DFT results

Formula  Symmetry  System  Method  Density of states within about 0.4 eV of the Fermi level [states/eV per atom]
Ba2PdAg3Ga4  P-4m2, No. 115  -  r²SCAN  0.537
HfNi2Si2  I4/mmm, No. 139  hafnium-site bismuth (Bi(Hf)), 1/5 substitution  r2SCAN+SOC  0.483
Nb4W3  C2/m  -  mBEEF  0.758
ordered Zr0.8Ti0.2In  P4/mmm, No. 123  neutral vacancy on the zirconium sublattice (V(Zr)) (site 2 of 2), 40 atoms/cell  GGA-PBEsol  0.704
Ti3Bi  C2, No. 5  neutral vacancy on the titanium sublattice (V(Ti)) (11-fold site), 32 atoms/cell  HSE06  0.658
Ca2Cu4GaSi3  P-4m2, No. 115  neutral vacancy on the calcium sublattice (V(Ca)), 30 atoms/cell  r²SCAN  0.401
La4O  R-3m, No. 166  oxygen-site sulfur (S(O)), 1/7 substitution  HSE06  0.870
CdI2-type hafnium(IV) telluride  -  -  LDA  0.258